Simulation summary

Within rev-vdW-DF2//r2SCAN+rVV10, the reaction O-H* + MoO2Cl2 → O-MoO2Cl* + HCl at a full inhibitor layer of trimethoxy(phenyl)silane (bound by SiPh(OMe)3 + H* → SiC8H11O2* + CH4O; 2.1 per nm²), less one molecule per cell, on amorphous SiO2 with 4.1 OH per nm² (1.45 nm² cell) (remark: not checked against measurements; one patch of a glass that a learned potential made; the reference layer relaxed to a lower form; the slab has a lower form) is found to have a transition-state energy (relative to the separated reactants) of 0.00 eV, an activation barrier (from the adsorbed state) of 0.80 eV, a reaction energy (from the separated reactants to the adsorbed products) of -0.26 eV and a reaction energy (from the separated reactants to the separated products) of 0.08 eV.